DFT results

[r2SCAN meta-GGA] orthorhombic AlN7Sc6 in Immm, -1.6% biaxial strain in the (001) plane: strain energy = 9.146 meV atom⁻¹, avg. in-plane stress (+ = tension) = -8.554 GPa